Calculated properties

(11-22) hexagonal Pd7B3 surface (P6_3mc) | DFT (r2SCAN) | E_surf: 1.64 J/m^2
monoclinic Ge2SeS (P2_1/m) | r2SCAN+rVV10 | modulus of rigidity (G): 22 GPa | Young's modulus of elasticity: 52 GPa
monoclinic CuSi2O5 (C2/m) | r2SCAN+U+rVV10 | calculated smallest direct gap: 3.09 eV
rhombohedral Mg3Mo2O8F2 (R-3m) | r2SCAN+rVV10 | density ρ: 3.19 g/cm³ | cohesive energy: 5.47 eV/atom
monoclinic FeMo3S8 (Pm) | DFT (r2SCAN) (remark: the magnetic order is undecided) | max. atomic moment: 1.80 μ_B | μ_0M: 0.00 T | spin polarization ratio at the Fermi energy (absolute value): 0.00 %
NiPd4Au6 (C2/m) | OFR2 | calculated band-gap energy: 0.00 eV
Ba2SmMgN3 (P3m1) | DFT (r2SCAN) | formation energy per atom: -0.92 eV/atom
orthorhombic Ba2SrAl2N4 (Pnn2) | DFT (r2SCAN) | density ρ: 5.10 g/cm³ | formation energy with respect to competing phases: 15 meV atom⁻¹ | cohesive energy: 4.72 eV/atom
GdGaO2 (Pmmn) | DFT (r2SCAN) | formation energy per atom: -2.61 eV/atom
monoclinic In2Te3 (Cc) | G0W0 with spin-orbit coupling | calculated band-gap energy: 1.34 eV [measured: In2Te3 (ZnS type, F-43m): band gap = 1.02 eV (298 K)]
ScGeBO5 (Cmme) | DFT (r2SCAN) | density ρ: 4.23 g/cm³ | formation energy with respect to competing phases: 154 meV atom⁻¹ | cohesive energy: 6.11 eV/atom
monoclinic Y2RuO5 (P2_1/c) | DFT (r2SCAN) | magnetic moment: 0.00 μ_B/atom